formula  space group  method  remark  result  experiment
VOBr  #59  r2SCAN+rVV10  -  highest magnetic moment on any atom 1.49 Bohr magnetons; saturation magnetisation μ_0M_s 0.00 T; lowest energy among non-FM spin configurations, referenced to FM -14 meV per magnetic atom  -
Ra2MnO4  #42  r²SCAN  -  highest magnetic moment on any atom 2.40 Bohr magnetons; saturation magnetisation μ_0M_s 0.00 T; lowest energy among non-FM spin configurations, referenced to FM -2 meV per magnetic atom  -
Lu2Mn3Ni14  R-3m  r²SCAN  -  highest magnetic moment on any atom 3.28 Bohr magnetons; saturation magnetisation μ_0M_s 0.85 T; Fermi-level spin polarization magnitude 60 %; lowest energy among non-FM spin configurations, referenced to FM 24 meV per magnetic atom  -
ZrMoBr2Cl6  #3  r2SCAN+U+rVV10  -  highest magnetic moment on any atom 1.36 Bohr magnetons; saturation magnetisation μ_0M_s 0.00 T; lowest energy among non-FM spin configurations, referenced to FM -1.3 meV per magnetic atom  -
Na2Mn(SO4)F2  #11  r²SCAN  -  highest magnetic moment on any atom 4.20 Bohr magnetons; saturation magnetisation μ_0M_s 0.00 T; lowest energy among non-FM spin configurations, referenced to FM -4 meV per magnetic atom  -
Ag3CuF5  #127  r²SCAN  -  highest magnetic moment on any atom 0.73 Bohr magnetons; saturation magnetisation μ_0M_s 0.00 T; lowest energy among non-FM spin configurations, referenced to FM -68.2 meV per magnetic atom  -
Fe2V3O8  #36  r2SCAN+U  -  highest magnetic moment on any atom 3.78 Bohr magnetons; saturation magnetisation μ_0M_s 0.00 T  -
NaMnCl4  #43  r2SCAN+U  -  highest magnetic moment on any atom 3.77 Bohr magnetons; saturation magnetisation μ_0M_s 0.32 T; lowest energy among non-FM spin configurations, referenced to FM 6 meV per magnetic atom  -
HfVO4  #74  r²SCAN  -  highest magnetic moment on any atom 0.67 Bohr magnetons; saturation magnetisation μ_0M_s 0.00 T  -
Mn3GeN  #140  r²SCAN  -  highest magnetic moment on any atom 3.24 Bohr magnetons; saturation magnetisation μ_0M_s 0.60 T; Fermi-level spin polarization magnitude 24 %; lowest energy among non-FM spin configurations, referenced to FM -220 meV per magnetic atom  saturation moment per atom = 0.158 μB (T4 tetragonal, approximate, extrapolated to 0 K and infinite field)
Na3GdCl6  #14  r2SCAN+rVV10  the magnetic order is undecided  highest magnetic moment on any atom 6.94 Bohr magnetons; saturation magnetisation μ_0M_s 0.33 T; lowest energy among non-FM spin configurations, referenced to FM 0.0 meV per magnetic atom  -
RbCrO2  #194  r2SCAN+rVV10  -  highest magnetic moment on any atom 2.47 Bohr magnetons; saturation magnetisation μ_0M_s 0.00 T; lowest energy among non-FM spin configurations, referenced to FM -2 meV per magnetic atom  -